[r²SCAN+rVV10] FeRuP₃ [Pmn2₁, #31]: enthalpy of formation = -0.6 eV atom⁻¹
[r²SCAN+rVV10] ZrSnF6 [Cmce], no spin: enthalpy of formation = -3.4 eV atom⁻¹
[r²SCAN] SiO [P222₁, #17]: enthalpy of formation = -2.2 eV atom⁻¹; vs measured: SiO (amorphous): formation enthalpy = -103 kcal/mol, or -2.23 eV/atom
[r²SCAN] SrScZrN₃ [P2₁/m, #11]: enthalpy of formation = -1.7 eV atom⁻¹
[r²SCAN+rVV10] SrCaThTe4 [P2/m]: enthalpy of formation = -1.7 eV atom⁻¹
[r²SCAN+rVV10] SiTe₂Se₂ [P1, #1]: enthalpy of formation = -0.1 eV atom⁻¹
[r²SCAN] MgHfZn2 [P3]: enthalpy of formation = -0.1 eV atom⁻¹
[r²SCAN+U] Ti₂RuO₆ [P2₁/c, #14]: enthalpy of formation = -2.6 eV atom⁻¹